{"compound": "Ti2GeO6", "space_group": "P42/mnm", "system": "(001) surface, 4.4 Å film", "method": "TASK", "E_vac − E_CBM [eV]": 3.02}
{"compound": "MnRhCl6", "space_group": "C2", "system": "sheet, 1 layer", "method": "HSE06", "E_vac − E_CBM [eV]": 6.31}
{"compound": "HfZrS3Se", "space_group": "C2/m", "system": "sheet, 3 layers", "method": "MGGAC", "remark": "doubtful", "E_vac − E_CBM [eV]": 5.45}
{"compound": "Ga2SnTe(110) surface", "space_group": "I-42d", "system": "thickness t = 6.5 Å", "method": "HLE16", "E_vac − E_CBM [eV]": 4.83}
{"compound": "SrPbSe2", "space_group": "P4/mmm", "system": "(110) surface, 12.3 Å film", "method": "PBEsol", "E_vac − E_CBM [eV]": 3.00}
{"compound": "FrK2As", "space_group": "Fm-3m", "system": "(110) surface, 11.7 Å film", "method": "r²SCAN", "E_vac − E_CBM [eV]": 1.92}
{"compound": "BaCdBiF", "system": "(100) surface slab, ~9 Å thick, indexed on the ordered crystal's axes, outermost Bi replaced by As", "method": "HSE06", "E_vac − E_CBM [eV]": 1.84}
{"compound": "CuBiS2(100) surface", "space_group": "Fdd2", "system": "thickness t = 3.8 Å", "method": "r²SCAN", "E_vac − E_CBM [eV]": 2.95}
{"compound": "ZnAl2Se4 (zinc aluminum selenide)", "space_group": "I-42m", "system": "(101) surface, thickness t = 4.9 Å", "method": "vdW-DF2", "E_vac − E_CBM [eV]": 5.17}
{"compound": "Y5AsSb4(100) surface", "space_group": "I4/mmm", "system": "thickness t = 4.3 Å", "method": "PBEsol", "E_vac − E_CBM [eV]": 3.78}
{"compound": "NaP (sodium monophosphide)", "space_group": "P2_12_12_1", "system": "(001) surface, thickness t = 15.1 Å", "method": "HSE06", "E_vac − E_CBM [eV]": 1.20}
{"compound": "CsTeSe3(001) surface", "space_group": "P2_1/c", "system": "thickness t = 19.6 Å", "method": "r²SCAN", "E_vac − E_CBM [eV]": 3.11}
{"compound": "BeCd3S4(100) surface", "space_group": "I-42m", "system": "thickness t = 14.0 Å", "method": "HSEsol", "E_vac − E_CBM [eV]": 5.17}
{"compound": "Mg2CdHgSe4", "space_group": "P3m1", "system": "(11-20) surface, 8.6 Å film", "method": "HSE06", "E_vac − E_CBM [eV]": 3.91}
{"compound": "barite (barium sulphate)", "system": "(001) surface, thickness t = 10.7 Å", "method": "LDA", "E_vac − E_CBM [eV]": 0.94}
{"compound": "ZrTiGe2O8(010) surface", "space_group": "Cmm2", "system": "thickness t = 9.8 Å", "method": "HSE06", "E_vac − E_CBM [eV]": 5.17}
{"compound": "Ge2SnF8", "space_group": "C2/m", "system": "two-dimensional crystal, 2-layer", "method": "r2SCAN+rVV10", "E_vac − E_CBM [eV]": 3.38}
{"compound": "double perovskite MgLa2RhO6(010) surface", "system": "thickness t = 5.6 Å", "method": "r²SCAN", "E_vac − E_CBM [eV]": 4.73}
{"compound": "CaMgF4", "system": "(001) film, about 8 Å thick (on the ordered crystal's own axes), with Br for the outermost F", "method": "r²SCAN", "E_vac − E_CBM [eV]": 2.18}
{"compound": "Bi3SbS2Te4", "space_group": "Pm", "system": "two-dimensional crystal, 1-layer-thick film", "method": "LDA", "remark": "doubtful", "E_vac − E_CBM [eV]": 4.80}
{"compound": "PtSe2Br2", "space_group": "C2/m", "system": "sheet, 1 layer", "method": "r2SCAN+D3(BJ)", "E_vac − E_CBM [eV]": 5.32}
{"compound": "ScNbCo2Sb2(010) surface", "space_group": "Pmn2_1", "system": "thickness t = 8.4 Å", "method": "HSE06", "E_vac − E_CBM [eV]": 3.95}
{"compound": "CaAg2S2", "space_group": "P-3m1", "system": "(11-20) surface, 8.3 Å film", "method": "TM", "E_vac − E_CBM [eV]": 3.65}
{"compound": "Cs2NiH4(100) surface", "space_group": "I4/mmm", "system": "thickness t = 9.1 Å", "method": "r²SCAN", "E_vac − E_CBM [eV]": 1.61}